DFT results

- CdSnO3 in R32, -1.6% biaxial strain in the (11-20) plane: CHGNet 0.3.0 (machine-learned potential) energy relative to the unstrained cell 2.600 meV/atom, mean in-plane stress, positive in tension -2.009 GPa
- trigonal Mo2SSe3 in P-3m1, biaxially strained by -1.6% in the (0001) plane: PBE+D3(BJ) energy relative to the unstrained cell 7.710 meV/atom, mean in-plane stress, positive in tension -3.990 GPa
- GaB3N2P2 in Imm2, +1.6% biaxial strain in the (010) plane: PBE+D3(BJ) energy relative to the unstrained cell 6.467 meV/atom, mean in-plane stress, positive in tension 4.429 GPa
- MgZn3O4 in Pm, +1.5% shear strain between [001] and [100]: CHGNet 0.3.0 (machine-learned potential) energy relative to the unstrained cell 0.289 meV/atom, shear stress 0.487 GPa